DFT results

[DD-PBE0 on HSE06 geometries] 4H-SiC in P63mc, interstitial Fe, 4H polytype, charge +1, spin 3/2, about C3v symmetry, nucleus: C with 4 Si at 1.89 to 1.94 Å and 1 Fe at 2.36 Å, 2.36 Å from the atom with the most spin, mean of 3 alike: isotropic ¹³C hyperfine coupling constant = 12.9 MHz, axial component b of the carbon-13 hyperfine tensor (A∥ = a + 2b) = 2.35 MHz, net unpaired spin inside the atomic Voronoi polyhedron = 0.039 electrons